First-principles data

Within time-dependent LDA, zirconium beryllium boride (ZrBeB4) in No. 65 is found to have an energy of the dominant peak in the electron energy-loss spectrum from time-dependent DFT of 22.4 eV. HfTa3N6 in C2/m (wavelength: 633, thickness: 10) was studied in DFT-PBE, where its CIE b* equals 1, its C*ab equals 4, its solar absorption efficiency of a flat surface equals 63 %, its luminous transmittance T_lum at a film thickness of 10 nm equals 38 % and its width of the photon-energy range with indefinite permittivity equals 0.00 eV.